| Formula | Symmetry | Case | Functional | Remark | Result |
|---|---|---|---|---|---|
| C<sub>7</sub>H<sub>8</sub>N<sub>4</sub>Te | #4 | - | rev-vdW-DF2 | doubtful | conduction-band effective mass 4.61 m_e |
| TlGeTe<sub>3</sub> | #162 | - | N12-SX | - | theoretical electronic band gap 0.00 eV |
| CaCN2 | P63/mmc | - | DFT-r2SCAN | - | directionally averaged hole effective mass (harmonic mean) 0.881 m_e; isotropic shear modulus μ (Hill approximation) 18.19 GPa; Hill Young's modulus E<sub>H</sub> 50.54 GPa; c<sub>11</sub> 104.3 GPa; c<sub>12</sub> 40.45 GPa |
| Ni<sub>2</sub>Ag<sub>3</sub> | #71 | keeping the Ni<sub>2</sub>Cu<sub>3</sub> lattice | DFT-PBEsol | - | bulk modulus B<sub>0</sub> 512 GPa |